Simulation summary

compound; space group; functional; bulk modulus K [GPa]
HfTiRuIr; F-43m; r2SCAN; 215